Calculated properties

formula	symmetry	case	experiment	functional	remark	result
Pt5Cu7	Cmmm	-	-	hybrid DFT (HSE06)	doubtful: it includes the strain energy of another functional's geometry	ΔH_f -0.13 eV/atom
Hf3TiBi2P2	P3m1	-	-	DFT (LDA)	-	density of states within about 0.4 eV of the Fermi energy 0.374 states/eV per atom
GaAl4N2As3	R3m	(11-20)-oriented surface, film thickness 7.3 Å	-	DFT (r2SCAN)	doubtful: the cells may differ in a second way, such as a distortion that only some of them made, so their differences needn't come from the stated change	IP 5.26 eV
HfZr2TiS8	Cm	-	-	DFT (r2SCAN)	-	computed largest gap near E_F 0.728 eV; computed HOMO-LUMO gap 0.728 eV
La6CN2O3	C2/m	neutral lanthanum monovacancy (next to 2 C, 1 N and 3 O), supercell of 36 atoms	-	DFT (PBEsol)	-	density of states within about 0.4 eV of the Fermi energy 0.261 states/eV per atom
BaIr2In5	Immm	(100)-oriented surface, film thickness 8.7 Å	-	DFT (PBEsol)	-	E_surf 0.97 J m⁻²
Cu2ZnGeS2Te2	P1	-	-	DFT (r2SCAN)	-	volume per atom 22.5 Å³ per atom
Ca2HgBr6	C2/m	sheet, 1 layer	-	DFT (LDA)	-	m_e* 0.71 m_e
Ca3N2	P-3m1	(10-11) surface, 8.9 Å film	bulk Ca3N2 (α, anti-bixbyite, Ia-3): band gap 1.55 eV	DFT (r2SCAN)	-	computed E_g 1.13 eV
CrMn3S6	R-3	neutral fluorine interstitial, 30-site supercell, all Δμ = 0 relative to the elemental phases	-	hybrid DFT (HSE06)	doubtful: it includes the strain energy of another functional's geometry	energy of formation 0.64 eV
Ca2Rh	I4/mcm	(101) surface, 4.6 Å film	-	DFT (r2SCAN)	-	E_surf 0.70 J m⁻²
Au2InSn3	P-6m2	Zn substituting for Sn (site 4 of 4), 1 in 18	-	hybrid DFT (HSE06)	doubtful	density of states within about 0.4 eV of the Fermi energy 0.412 states/eV per atom
SrIr2O6	P-31m	-	-	rev-vdW-DF2	-	total magnetic moment per atom 0.20 Bohr magnetons per atom
Sc3ZnAl3Ge2	P-62m	(10-10)-oriented surface, film thickness 5.9 Å	-	hybrid DFT (HSE06)	doubtful: it includes the strain energy of another functional's geometry	E_surf 1.20 J m⁻²
Ag2ZrCl6	R-3	(10-11)-oriented surface, film thickness 10.9 Å	-	DFT (PBEsol)	-	average nearest-neighbor distance 2.470 Å; vertical distance between the film's topmost and bottommost nuclei 9.539 Å; shortest interatomic distance d_min 2.412 Å
FeCoNi3	R3m	(11-20)-oriented surface, film thickness 4.9 Å	-	DFT (LDA)	doubtful: it includes the strain energy of another functional's geometry	E_surf 3.39 J m⁻²
Nb2ZnAl3	P63/mmc	(10-10) surface, 13.3 Å film	-	MS1	doubtful: it includes the strain energy of another functional's geometry	E_surf 1.92 J m⁻²
Hf2Pt2S3Se5	Cm	-	-	rVV10	-	ΔH_f -0.83 eV/atom
Ag2CuSnTe4	I-42m	-	-	DFT (r2SCAN)	-	density of states within about 0.2 eV of the Fermi energy 0.478 states/eV per atom; shear modulus (VRH average) 12.69 GPa; Young's modulus (Voigt–Reuss–Hill average) 34.94 GPa; stiffness matrix element C11 55.70 GPa; stiffness matrix element C12 41.07 GPa; stiffness matrix element C13 42.37 GPa
Zr3Pt2Ni	P2_1/m	-	-	DFT (PBEsol)	-	density of states within about 0.4 eV of the Fermi energy 0.752 states/eV per atom
BaInSb	Pnma	(001)-oriented surface, film thickness 9.9 Å	-	mBEEF	doubtful: it includes the strain energy of another functional's geometry	E_surf 0.44 J m⁻²
Sc4In3AlN8	Pm	neutral nitrogen interstitial, 32-site supercell, all Δμ = 0 relative to the elemental phases	-	hybrid DFT (HSE06)	doubtful: it includes the strain energy of another functional's geometry	energy of formation 3.62 eV
Ca2RuGa	R3m	-	-	hybrid DFT (HSE06)	-	computed E_g 0.00 eV
Zn-kapellasite (H6Cu3ZnO6Cl2)	-	silver dopant on a copper site, 1 out of 6	-	DFT (r2SCAN)	-	a 6.339 Å; c 5.781 Å; avg. dopant–NN distance (4 neighbors) 2.154 Å; atomic volume change ΔΩ/Ω_0 2.350 %